Calculated properties

With r2SCAN, we obtain for the (101) surface of Nb-Ir compound NbIr (Pmma, no. 51) (terminated by Ir over Nb) a work function Φ of 4.61 eV.
Calculations on the (100) surface of Mg-W-Ru compound MgWRu2 (Fm-3m, no. 225) (terminated by half a layer of Ru over MgW) with r2SCAN yield a work function Φ of 3.80 eV.
With r2SCAN, we obtain for the (0001) surface of Y4Ag2GaAl (R-3m) (ending in Y over Ga) a work function Φ of 2.57 eV.
With r2SCAN, we obtain for the Ba2Cr3As2O2 (001) surface (I4/mmm, no. 139) (terminated by half a layer of Ba over As) a work function Φ of 1.57 eV.
Calculations on the (100) surface of Y-Ru-Zn compound Y2RuZn4 (P4/nmm, no. 129) (terminated by 2 Zn over Y2Ru) with r2SCAN yield a work function Φ of 3.95 eV.
With r2SCAN, we obtain for the (001) surface of YFe4Si (yttrium iron silicide) (Cmmm, no. 65) (terminated by YFe2 over Fe2Si) a work function Φ of 4.22 eV.
With r2SCAN, we obtain for the Sr2LaCu2GaO7 (310) surface (Ima2, no. 46) (terminated by Cu over Cu and Sr) a work function Φ of 4.24 eV.
Calculations on the (010) surface of Ca2CuGe2 (calcium copper germanide) (C2/m, no. 12) (terminated by Ca2CuGe2 over Ca2CuGe2) with r2SCAN yield a work function Φ of 3.43 eV.
With r2SCAN, we obtain for the (110) surface of Ir2AuZn3 (Cmmm) (ending in Zn over Ir, Zn and Ir) a work function Φ of 4.51 eV.
Calculations on the (011) surface of YMg10Ag2 (Fmmm) (ending in half a plane of Mg over YMg4) with r2SCAN yield a work function Φ of 3.73 eV.
Calculations on the (100) surface of V2C (vanadium carbide) (Pnma, no. 62) (terminated by V over C) with r2SCAN yield a work function Φ of 3.26 eV.
With r2SCAN, we obtain for the (10-11) surface of Sc-Pt-Ga-Al compound Sc2Pt4GaAl (P-3m1, no. 164) (terminated by Sc over Pt) a work function Φ of 3.62 eV.